Calculations on the monoclinic MgPd3P(010) surface (P2_1/m, no. 11) (7.8 Å thick layer) with HSE12s yield an electronic density of states near the Fermi level (within about 0.2 eV) of 0.365 states/eV per atom.
With PBEsol, we obtain for the (10-11) surface of Ir4Ni (R-3m) (4.6 Å film) an electronic density of states near the Fermi level (within about 0.2 eV) of 1.740 states/eV per atom.
With HSE06, we obtain for the (100) surface of La4HfAs5 (I4) (9.4 Å film) (remark: doubtful) an electronic density of states near the Fermi level (within about 0.2 eV) of 0.306 states/eV per atom.
Calculations on the tetragonal Fr2WOCl5(100) surface (I4mm, no. 107) (3.6 Å thick layer) with r2SCAN yield an electronic density of states near the Fermi level (within about 0.2 eV) of 0.562 states/eV per atom.
Calculations on rhombohedral Fe4Ni (R-3m, no. 166) with BEEF-vdW yield an electronic density of states near the Fermi level (within about 0.2 eV) of 1.081 states/eV per atom, an electron spin polarization in an energy window around EF of -72.09 % and a maximum local spin moment of 2.609 μB.
With LDA, we obtain for tetragonal Zr4Ag (I4/m, no. 87) an electronic density of states near the Fermi level (within about 0.2 eV) of 1.051 states/eV per atom.
Calculations on the orthorhombic PtZn3(100) surface (Pmmn, no. 59) (4.4 Å thick layer) with PBEsol yield an electronic density of states near the Fermi level (within about 0.2 eV) of 0.400 states/eV per atom.
With LDA, we obtain for the tetragonal Ti5Se4(101) surface (I4/m, no. 87) (6.5 Å thick layer) an electronic density of states near the Fermi level (within about 0.2 eV) of 1.068 states/eV per atom.
With PBEsol, we obtain for tetragonal BaIr2As2 (I4/mmm, no. 139) an electronic density of states near the Fermi level (within about 0.2 eV) of 0.546 states/eV per atom, a G_Hill of 46.40 GPa, a VRH-averaged elastic modulus E of 120.0 GPa, a single-crystal elastic constant C11 of 199.9 GPa, a single-crystal elastic constant C12 of 86.78 GPa and a single-crystal elastic constant C13 of 59.05 GPa.
With HSE06, we obtain for a (100) film of NbRh5 (about 8 Å thick, with Hf for the outermost Nb) an electronic density of states near the Fermi level (within about 0.2 eV) of 0.903 states/eV per atom.
Calculations on the rhombohedral Sc2InSe(11-20) surface (R-3m, no. 166) (5.4 Å thick layer) with mBEEF yield an electronic density of states near the Fermi level (within about 0.2 eV) of 0.727 states/eV per atom.
Calculations on the (11-20) surface of Rh4Co (R-3m) (7.9 Å film) with LDA yield an electronic density of states near the Fermi level (within about 0.2 eV) of 1.655 states/eV per atom, an electron spin polarization in an energy window around EF of -5.37 % and a maximum local spin moment of 1.817 μB.